First-principles data

Crystal & System & Functional & Remark & Result \\
\hline
OH-covered m-ZrO$_2$(001) with 7.5 nm⁻² bridge-bonded OH, after one-for-one F-for-OH exchange of 7.5 OH nm⁻² & reaction OH(surface) + 1/2 F2(g) → F(surface) + 1/2 O2(g) + 1/2 H2(g), 1.07 nm² surface cell & r²SCAN+rVV10 & not checked against measurements & coverage-averaged reaction energy, 0 → this coverage -0.74 eV \\
Si$_{0.5}$Ge$_{0.5}$(100)-(2×1) with one H per dimer atom, at an adsorbed HCl amount of 2.4 nm⁻² & reaction HCl(g) → HCl(surface, split or whole), 1.23 nm² surface cell & rev-vdW-DF2//r²SCAN+rVV10 & r2SCAN+rVV10 missed its lab check on metals; a rebuilt layer, which a real surface needn't reach; one random arrangement of the alloy & coverage-averaged reaction energy, 0 → this coverage -0.90 eV; mean differential reaction energy over the coverage step from 1.6 per nm² to this coverage -0.90 eV \\
initially bare Pd(111), after adsorbing 1.3 Cl per nm² & reaction 1/2 Cl2(g) → Cl(surface), 0.79 nm² cell & rev-vdW-DF2//r²SCAN+rVV10 & r2SCAN+rVV10 missed its lab check; its electronic state is in doubt; r2SCAN+rVV10's magnetism here may be an artefact & coverage-averaged reaction energy, 0 → this coverage -1.85 eV \\
initially bare (110)-oriented rutile SnO$_2$ after replacement of 7.0 × 10¹⁴ O atoms/cm² with 2 F per atom removed & reaction O(surface) + 2 HF(g) → 2 F(surface) + H2O(g), 1.29 nm² surface cell & rev-vdW-DF2//r²SCAN+rVV10 & not checked against measurements; a rebuilt layer, which a real surface needn't reach; sensitive to the slab's thickness & coverage-averaged reaction energy, 0 → this coverage -1.07 eV; mean differential reaction energy over the coverage step from 4.7 per nm² to this coverage -0.26 eV \\
initially clean Si(111)-(2×2) adatom–rest-atom surface after adsorption of 10.4 I atoms per nm² & reaction 1/2 I2(g) → I(surface), 1.53 nm² surface cell & rev-vdW-DF2//r²SCAN+rVV10 & r2SCAN+rVV10 missed its lab check on metals; a rebuilt layer, which a real surface needn't reach & coverage-averaged reaction energy, 0 → this coverage -1.19 eV; mean differential reaction energy over the coverage step from 7.8 per nm² to this coverage -0.08 eV \\
Cl-covered AlN(10-10) at a coverage of 13.0 Cl atoms/nm², starting from the clean surface & reaction 1/2 Cl2(g) → Cl(surface), 0.93 nm² surface cell & r²SCAN+rVV10 & not checked against measurements; a rebuilt layer, which a real surface needn't reach & coverage-averaged reaction energy, 0 → this coverage -1.42 eV; mean differential reaction energy over the coverage step from 8.6 per nm² to this coverage -0.28 eV \\
iridium (100) surface, bare before adsorption, with 3.4 × 10¹⁴ Br atoms/cm² adsorbed & reaction 1/2 Br2(g) → Br(surface), 1.18 nm² surface cell & r²SCAN+rVV10 & this method missed its lab check & coverage-averaged reaction energy, 0 → this coverage -2.30 eV; mean differential reaction energy over the coverage step from 0.9 per nm² to this coverage -2.28 eV \\
initially bare tetragonal SrTiO3(001), TiO2-ended, after adsorbing 9.9 HF per nm² & reaction HF(g) → HF(surface, split or whole), 1.21 nm² cell & r²SCAN+rVV10 & not checked against measurements; a rebuilt layer, which a real surface needn't reach & coverage-averaged reaction energy, 0 → this coverage -1.68 eV; mean differential reaction energy over the coverage step from 7.4 per nm² to this coverage -1.16 eV \\
slab of GaN(0001) passivated with NH$_2$ on ¾ of its uppermost Ga atoms and NH$_3$ on the remaining ¼, after one-for-one replacement of NH$_2$ by Cl to a coverage of 1.0 Cl/nm² & reaction NH2(surface) + 1/2 Cl2(g) → Cl(surface) + 1/2 N2(g) + H2(g), 1.05 nm² surface cell & rev-vdW-DF2//r²SCAN+rVV10 & not checked against measurements; the polar slab has an unscreened field & coverage-averaged reaction energy, 0 → this coverage -1.31 eV \\
β-Si3N4(10-10) with 4.5 NH2 and 4.5 NH per nm², after replacing 3.0 NH2 per nm² by Br & reaction NH2(surface) + HBr(g) → Br(surface) + NH3(g), 1.32 nm² cell & RPBE//r²SCAN+rVV10 & not checked against measurements & coverage-averaged reaction energy, 0 → this coverage -0.07 eV; mean differential reaction energy over the coverage step from 1.5 per nm² to this coverage 0.03 eV \\
O-covered InP(110) at a coverage of 0.7 O atoms/nm², starting from the clean surface & reaction O(g) → O(surface), 1.47 nm² surface cell & RPBE//r²SCAN+rVV10 & r2SCAN+rVV10 missed its lab check on metals; this coverage is unstable against its neighbours, or a lower structure was missed & coverage-averaged reaction energy, 0 → this coverage -4.46 eV \\
hydroxylated MgO(111), with 13.1 bridging OH per nm², after replacing 9.8 OH per nm² by Br & reaction OH(surface) + HBr(g) → Br(surface) + H2O(g), 0.92 nm² cell & RPBE//r²SCAN+rVV10 & not checked against measurements; a rebuilt layer, which a real surface needn't reach & coverage-averaged reaction energy, 0 → this coverage 0.19 eV; mean differential reaction energy over the coverage step from 6.6 per nm² to this coverage 0.17 eV \\